InGaZnO4 (amorphous), O atom (bonded to 2 In and 1 Ga; 3.53 Å from the defect) at an O vacancy holding two H (charge 0; as one H on metal and a hydroxyl; the missing O was bonded to 3 In; nearest metals In at 2.0 Å, In at 2.2 Å, In at 2.3 Å, Zn at 3.0 Å and In at 3.2 Å) by LAK on r2SCAN geometries (remark: such values missed their lab check; a learned potential made the glass; includes a lasting rearrangement of the glass) -> ¹⁷O quadrupole coupling C_Q (eQV_zz/h) 5.05 MHz